Calculated properties

m-hafnium oxide, lanthanum-copper pair (La_Hf–Cu_i), N↑ − N↓ equivalent to 0 μB at q = 0 and 1 μB at q = -1, higher-lying local minimum at q = 0
functional: DD-r2SCAN
remark: one charge is never the lowest (negative U); from an extrapolated curve; such barriers missed their lab check, and real ones can be far lower
classical activation energy for electron capture at charge 0, from the CC diagram: 0.01 eV
ΔE_b for e⁻ capture (Marcus), initial charge state 0: 0.02 eV